Calculated properties

Crystal & Symmetry & System & Theory & Remark & Surface energy [J/m2] \\
\hline
In2GaAlTe4 & C2 & (100) surface, 10.5 Å film & DFT (r2SCAN) & doubtful: the cells may differ in a second way, such as a distortion that only some of them made, so their differences needn't come from the stated change & 0.29 \\
Pt$_5$Zn$_2$Al(100) surface & No. 55 & 13.5 Å film & DFT (r2SCAN) & - & 1.94 \\
MnRhTe(110) surface & No. 216 & 8.6 Å film & DFT-PBEsol & - & 1.06 \\
SrH4N2 & I41/amd & (110) surface, 7.7 Å film & DFT-PBEsol & - & 0.33 \\
Pd$_3$Se(100) surface & No. 63 & 11.5 Å film & hybrid DFT (HSE06) & doubtful: it includes the strain energy of another functional's geometry & 1.22 \\
TiCo(010) surface & No. 62 & 6.1 Å film & hybrid DFT (HSE06) & doubtful: it includes the strain energy of another functional's geometry & 2.59 \\
Ag$_3$Al$_4$(11-20) surface & No. 166 & 7.4 Å film & DFT-PBEsol & - & 1.12 \\
UPO$_4$Cl(001) surface & No. 63 & 3.5 Å film & hybrid DFT (HSE06) & doubtful: it includes the strain energy of another functional's geometry & 0.63 \\
Y2Co2Ga & Cmmm & (100) surface, 5.6 Å film & hybrid DFT (HSE06) & doubtful: it includes the strain energy of another functional's geometry & 1.26 \\
Ba2MgAu & R3m & (11-20) surface, 9.5 Å film & DFT-PBEsol & - & 0.47 \\
In$_3$Sn(111) surface & No. 221 & 8.1 Å film & LDA (VWN) & doubtful: it includes the strain energy of another functional's geometry & 0.47 \\
MgZn$_2$F$_6$(10-10) surface & No. 162 & 4.4 Å film & DFT (r2SCAN) & - & 0.88 \\
SrIrO$_4$(001) surface & No. 15 & 5.1 Å film & DFT (r2SCAN) & - & 0.63 \\
LiFeO$_3$(100) surface & No. 52 & 9.5 Å film & r2SCAN+rVV10 & not the ground state; doubtful: it includes the strain energy of another functional's geometry & 1.38 \\
RbLiCdS$_2$(010) surface & No. 12 & 6.3 Å film & DFT (r2SCAN) & - & 0.48 \\
TaNbMoP$_3$(010) surface & No. 8 & 8.2 Å film & hybrid DFT (HSE06) & doubtful: it includes the strain energy of another functional's geometry & 2.71 \\